Simulation summary

r2SCAN+rVV10 predicts that the ligand transfer F* + SiCl(CH3)3 → Cl* + SiF(CH3)3, which hands Cl to a top Sc atom (originally bonded to 5 F) on fivefold site of ScF<sub>3</sub>(100) (1.62 nm² cell) has an equilibrium length of the newly formed Cl-Sc bond in the optimized product structure of 2.66 Å.